First-principles data

With r2SCAN+rVV10, we obtain for the reaction O-MoCl3(OH)* + H2O → O-MoCl2(OH)2* + HCl (co-reactant's ligand exchange; following O-H* + MoCl5 → O-MoCl4* + HCl and then O-MoCl4* + H2O → O-MoCl3(OH)* + HCl; the grafted Mo is bonded to one O of the surface) on alpha-cristobalite SiO₂ (101) surface, single silanol coverage 4.9 /nm² (lateral cell area of 1.63 nm²) a Mo-O distance at the transition state (a bond that the reaction forms) of 1.93 Å, a H-O distance at the transition state (a bond that the reaction forms) of 0.99 Å, a H-Cl distance at the transition state (a bond that the reaction forms) of 1.42 Å, a O-H distance at the transition state (a bond that the reaction breaks, shorter of two) of 1.40 Å, a O-H distance at the transition state (a bond that the reaction breaks, longer of two) of 1.77 Å and a Mo-Cl distance at the transition state (a bond that the reaction breaks) of 3.08 Å.